{"formula": "Sr2CaBN3", "sg": "#123", "xc": "r2SCAN + SOC", "spin-orbit-induced spin splitting in the valence band [meV]": 0.00, "α (VB spin splitting) [eV Å]": 0.00, "energy separation of the spin-split conduction bands [meV]": 0.00, "spin-splitting parameter α of the conduction band [eV Å]": 0.00}
{"formula": "La3Pd4Zn7", "sg": "C2/m", "xc": "DFT (r2SCAN)", "K_0 [GPa]": 89}
{"formula": "C20H14ClN", "sg": "P-1", "xc": "hybrid DFT (HSE06)", "computed E_g (direct) [eV]": 3.83, "bandgap calculated with spin–orbit coupling (SOC) [eV]": 3.74}
{"formula": "RbCeAuS3", "sg": "#63", "xc": "r2SCAN + SOC", "spin-orbit-induced spin splitting in the valence band [meV]": 0.00, "α (VB spin splitting) [eV Å]": 0.00, "energy separation of the spin-split conduction bands [meV]": 0.00, "spin-splitting parameter α of the conduction band [eV Å]": 0.00}
{"formula": "Eu3Ni4Ga4", "sg": "#217", "xc": "DFT (r2SCAN)", "Re ε_r at 633 nm wavelength": 2.0, "imaginary part of the dielectric function at 633 nm": 15}
{"formula": "Ta2Ga3", "sg": "#12", "xc": "DFT (r2SCAN)", "CIELAB lightness L*": 76, "redness (a*)": 1, "color parameter b*": 1, "chroma C*": 2}
{"formula": "Rh5Zn", "sg": "#65", "xc": "DFT (r2SCAN)", "interband imaginary permittivity ε″ at 3 eV": 14, "interband imaginary permittivity ε″ at 5 eV": 5.4}
{"formula": "La2Ru5B4", "sg": "#69", "xc": "DFT (r2SCAN)", "absorption cross section per particle volume (C_abs/V) for a small sphere immersed in water, 400 to 700 nm [μm²/μm³]": 14, "absorption cross section per particle volume (C_abs/V) for a small sphere immersed in water, 700 to 1350 nm [μm²/μm³]": 7.0}
{"formula": "LaAgSi2", "sg": "#11", "xc": "DFT (r2SCAN)", "La 5d partial density of states at the Fermi level per eV per La atom": 0.51, "La 4f partial density of states at the Fermi level per eV per La atom": 0.11, "Ag 4d partial density of states at the Fermi level per eV per Ag atom": 0.049, "Si 3p partial density of states at the Fermi level per eV per Si atom": 0.20}
{"formula": "C6H16Br2GeP2", "sg": "#15", "xc": "r2SCAN+rVV10", "effective electron mass at 22° to the a* axis [m0]": 0.99, "electron effective mass along an axis tilted 8 degrees from [10−1] [m0]": 1.2, "electron m* (∥ b) [m0]": 1.6}
{"formula": "CsTlInCl3", "sg": "#12", "xc": "r2SCAN+rVV10", "principal component of the electric field gradient at the indium site [×10²¹ V/m²]": -6.50, "indium electric field gradient (EFG) asymmetry parameter": 0.26, "absolute value of the nuclear quadrupole coupling constant of indium [MHz]": 121, "highest NQR transition frequency for In [MHz]": 20.1}
{"formula": "PtAsSe4", "sg": "#12", "xc": "r2SCAN+rVV10", "closest Pt–Se contact distance [angstrom]": 2.51, "closest As–Se contact distance [angstrom]": 2.60}
{"formula": "La2Ag3Ga", "sg": "#44", "xc": "DFT (r2SCAN)", "volume per atom [Å3/atom]": 25.4}
{"formula": "CsK2LiI4", "sg": "#63", "xc": "r2SCAN+rVV10", "volume per atom [Å3/atom]": 43.1}
{"formula": "Rb2GdTmO4", "sg": "#164", "xc": "DFT (r2SCAN)", "closest Tm–O contact distance [angstrom]": 2.29, "closest Gd–O contact distance [angstrom]": 2.33, "closest Rb–O contact distance [angstrom]": 2.90}
{"formula": "Y2PdGe2", "sg": "#12", "xc": "DFT (r2SCAN)", "per-atom electron population of the occupied Ge(4p) states": 3.0, "occupied Ge 4p band centre relative to E_F [eV]": -2.82}
{"formula": "Sc5CP2", "sg": "#55", "xc": "DFT (r2SCAN)", "ħω_p (intraband, unscreened) [eV]": 2.21, "smallest eigenvalue of the unscreened plasma frequency tensor [eV]": 1.57, "lowest bulk plasmon energy [eV]": 16.95, "solar absorptance α_s (opaque) [%]": 56, "T_vis of a 10 nm film [%]": 49, "width of the hyperbolic frequency range [eV]": 0.00}
{"formula": "ScZr2", "sg": "P6/mmm", "xc": "DFT (r2SCAN)", "computed energy band gap [eV]": 0.00}
{"formula": "SrLaNiO4", "sg": "#63", "xc": "r2SCAN+U", "shear modulus [GPa]": 78.4, "E-modulus [GPa]": 200, "transverse contraction ratio": 0.27, "D_calc [g/cm^3]": 6.37, "bulk modulus under hydrostatic loading [GPa]": 147, "universal anisotropy index A^U": 0.11}
{"formula": "C13H7Cl2FO2", "sg": "#4", "xc": "r2SCAN+rVV10", "CBM effective mass [m0]": 5.50}
{"formula": "ScZrRh", "sg": "Cmcm", "xc": "DFT (r2SCAN)", "remark": "metallic, and in good metals electrons carry most of the heat", "bulk-to-shear modulus ratio": 2.11, "P-wave velocity V_P [km/s]": 4.99, "shear-wave speed c_s [km/s]": 2.69, "mean sound velocity v_m [km/s]": 3.00, "Debye temperature [K]": 335, "minimum lattice thermal conductivity κ_min [W/(m·K)]": 0.81}
{"formula": "BaSi", "sg": "#63", "xc": "DFT (r2SCAN)", "average Bader volume of Ba [Å3]": 30.8, "average Bader volume of Si [Å3]": 32.5}
{"formula": "LaPdZn", "sg": "Pnma", "xc": "DFT (r2SCAN)", "elastic stiffness constant C44 [GPa]": 23.9, "elastic stiffness constant C55 [GPa]": 20.2, "elastic stiffness constant C66 [GPa]": 6.5}
{"formula": "NaPaS3", "sg": "#148", "xc": "r2SCAN+rVV10", "closest Pa–S contact distance [angstrom]": 2.63, "closest Na–S contact distance [angstrom]": 2.83}
{"formula": "Pd2ZrAl", "sg": "#194", "xc": "DFT (r2SCAN)", "volume per atom [Å3/atom]": 17.1}
{"formula": "AgCuHgSiS4", "sg": "#82", "xc": "DFT (r2SCAN)", "ab-plane hole mass [m0]": 1.1, "hole effective mass along the c axis [m0]": 1.4}
{"formula": "Na4PaHf3S8", "sg": "#166", "xc": "DFT (r2SCAN)", "electronic DOS at the Fermi energy [per eV per atom]": 0.30}
{"formula": "Hf2Nb2Rh", "sg": "#139", "xc": "DFT (r2SCAN)", "Re ε_r at 633 nm wavelength": -0.81, "imaginary part of the dielectric function at 633 nm": 23}
{"formula": "Hf3PdAl3Ge2", "sg": "P-62m", "xc": "DFT (r2SCAN)", "reflectance trough wavelength [nm]": 460, "reflectance at the local minimum of the reflection spectrum [%]": 45}
{"formula": "Y2Pd3GaAl4", "sg": "#115", "xc": "DFT (r2SCAN)", "closest Pd–Al contact distance [angstrom]": 2.43, "closest Ga–Al contact distance [angstrom]": 2.55, "closest Y–Al contact distance [angstrom]": 3.19}
{"formula": "Sc6AsO12", "sg": "#148", "xc": "DFT (r2SCAN)", "D_calc [g/cm^3]": 4.31}
{"formula": "BaGa3Al4", "sg": "#123", "xc": "DFT (r2SCAN)", "per-atom electron population of the occupied Ba(5p) states": 5.9, "occupied Ba 5p band centre relative to E_F [eV]": -13.87, "per-atom electron population of the occupied Ga(4s) states": 1.1, "occupied Ga 4s band centre relative to E_F [eV]": -7.10, "per-atom electron population of the occupied Ga(4p) states": 2.6, "occupied Ga 4p band centre relative to E_F [eV]": -3.38}